We ran r2SCAN+rVV10 on an unsupported 5-cation-layer Hf0.5Zr0.5O2 (111) slab cleaved from the monoclinic P21/c phase (interleaved Hf and Zr planes, each face modified by 4 replacement(s) of one O with 2 F per 49 Å² cell) (remark: not checked against measurements; the k-mesh can miss a band edge) and found that its VBM depth below the mean vacuum level of the two faces is 9.89 eV and its electron affinity averaged over both surfaces is 5.49 eV.